Computed values

Calculations on V3C2N (space group Immm) (+1.5% biaxial strain in the (001) plane) with DFT-r2SCAN yield an average DOS within approximately ±0.2 eV of the Fermi level of 0.634 states/eV per atom, a ΔE vs. the undeformed cell of 8.044 meV per atom and a mean biaxial stress (tension positive) of 9.640 GPa.

Calculations on ScTiW4 (space group F-43m) with r2SCAN+rVV10 yield an average DOS within approximately ±0.2 eV of the Fermi level of 0.716 states/eV per atom.

With PBEsol+SOC, we obtain for CoFeB2 (space group Amm2) an average DOS within approximately ±0.2 eV of the Fermi level of 0.661 states/eV per atom, a largest on-site spin moment of 0.965 Bohr magnetons and a highest atom-resolved orbital moment mL in absolute value of 0.025 Bohr magnetons.

Calculations on Al2W3 (space group P4/mbm) with DFT-PBEsol yield an average DOS within approximately ±0.2 eV of the Fermi level of 0.709 states/eV per atom.

Calculations on Ag2Se (space group P-3m1) with PBEsol+SOC yield an average DOS within approximately ±0.2 eV of the Fermi level of 0.282 states/eV per atom and a Fermi velocity averaged over the Fermi surface of 4.176 10⁵ m/s.

Calculations on CoCu2Ni3 (space group P3m1) with PBEsol+SOC yield an average DOS within approximately ±0.2 eV of the Fermi level of 0.988 states/eV per atom, a largest on-site spin moment of 1.675 Bohr magnetons and a highest atom-resolved orbital moment mL in absolute value of 0.075 Bohr magnetons.

Calculations on As2Cu2PbSr (space group P-3m1) with r2SCAN+SOC yield an average DOS within approximately ±0.2 eV of the Fermi level of 0.216 states/eV per atom.

Calculations on Cu2Hf (space group P6/mmm) with TM yield an average DOS within approximately ±0.2 eV of the Fermi level of 0.477 states/eV per atom and a Fermi velocity averaged over the Fermi surface of 4.517 10⁵ m/s.

Calculations on Ga4N3As (space group P3m1) with DFT-HSE06 yield an average DOS within approximately ±0.2 eV of the Fermi level of 0.042 states/eV per atom.

Calculations on CrNi4 (space group I4/m) (on the lattice of WNi4) with TM yield an average DOS within approximately ±0.2 eV of the Fermi level of 1.399 states/eV per atom.

With BLYP, we obtain for Ba3InO (space group Pm-3m) (+1% biaxial strain in the (001) plane) an average DOS within approximately ±0.2 eV of the Fermi level of 0.992 states/eV per atom, a ΔE vs. the undeformed cell of 0.829 meV per atom and a mean biaxial stress (tension positive) of 0.372 GPa.

With optB88-vdW, we obtain for BaGaSi (space group Pmmm) an average DOS within approximately ±0.2 eV of the Fermi level of 0.496 states/eV per atom.

With vdW-DF-C09, we obtain for Hf3ZrO (space group Pm-3m) an average DOS within approximately ±0.2 eV of the Fermi level of 0.670 states/eV per atom.

With DFT-r2SCAN, we obtain for Cu3Zr2 (space group P4/nmm) an average DOS within approximately ±0.2 eV of the Fermi level of 0.554 states/eV per atom.

With r2SCAN+rVV10, we obtain for Ag3Hf2Rh (space group P4mm) an average DOS within approximately ±0.2 eV of the Fermi level of 0.564 states/eV per atom.

Calculations on dititanium nitride (space group P-3m1) (using the Hf2N cell parameters) with vdW-DF-cx yield an average DOS within approximately ±0.2 eV of the Fermi level of 0.982 states/eV per atom and a Fermi velocity averaged over the Fermi surface of 2.028 10⁵ m/s.

With DFT-HSE06, we obtain for PtV4 (space group C2/m) an average DOS within approximately ±0.2 eV of the Fermi level of 0.663 states/eV per atom.

Calculations on C2NRuW2 (space group Amm2) with DFT-HSE06 yield an average DOS within approximately ±0.2 eV of the Fermi level of 0.216 states/eV per atom.

With vdW-DF3-opt1, we obtain for 1T-titanium diselenide (space group P-3m1) (uniaxially strained by +1.2% along [1-100]) an average DOS within approximately ±0.2 eV of the Fermi level of 0.333 states/eV per atom, a Fermi velocity averaged over the Fermi surface of 3.773 10⁵ m/s, a ΔE vs. the undeformed cell of 0.873 meV per atom and a stress along the uniaxial loading direction (positive for tension) of 1.245 GPa.

With WC, we obtain for AlGe2PdSr (space group I-4m2) an average DOS within approximately ±0.2 eV of the Fermi level of 0.242 states/eV per atom.

Calculations on Se6TaTiZr (space group P3m1) ((0001) in-plane biaxial strain of -0.75%) with r2SCAN+rVV10 yield an average DOS within approximately ±0.2 eV of the Fermi level of 0.361 states/eV per atom, a ΔE vs. the undeformed cell of 1.172 meV per atom and a mean biaxial stress (tension positive) of -1.077 GPa.

Calculations on ordered Zr0.5Hf0.5N (space group Pmmn) with DFT-r2SCAN yield an average DOS within approximately ±0.2 eV of the Fermi level of 0.296 states/eV per atom, a G_VRH of 167.8 GPa, a VRH-averaged elastic modulus E of 418.1 GPa, a Hill-averaged Poisson ratio of 0.246, a speed of sound (longitudinal, polycrystalline) of 6.890 km s⁻¹ and an aggregate shear-wave velocity VS of 4.000 km s⁻¹.

Calculations on CuO2P (space group I-42d) with DFT-HSE06 (remark: doubtful: it relaxed to a cell whose proportions differ from the given one's by over 8%) yield an average DOS within approximately ±0.2 eV of the Fermi level of 0.222 states/eV per atom.

Calculations on Ag3Ga (space group Pm-3m) with PBEsol+SOC yield an average DOS within approximately ±0.2 eV of the Fermi level of 0.320 states/eV per atom and a Fermi velocity averaged over the Fermi surface of 11.00 10⁵ m/s.